First-principles data

r2SCAN ΔSCF on r2SCAN+rVV10 geometries predicts that a surface Hf atom (bonded to 4 O and 2 F, and to N of the adsorbate; 3.3 Å below the adsorbate-free surface's top heavy atom) beside intact adsorbed N2H4 on amorphous HfO2 with 6.7 F per nm² (coverage 0.84 per nm²) (remark: its lab check passed, but had no case like this; one small patch, and a learned potential made the glass; the surface is metastable, as it has a lower form; a bond of the surface opens; less sure for a transition metal in a compound) has a Hf 4f7/2 core-level shift with respect to the substrate line of 0.74 eV, an initial-state part of BE(Hf 4f7/2) − BE(substrate Hf 4f7/2) of 0.58 eV and a final-state contribution to the Hf 4f7/2 core-level shift relative to the substrate peak of 0.16 eV.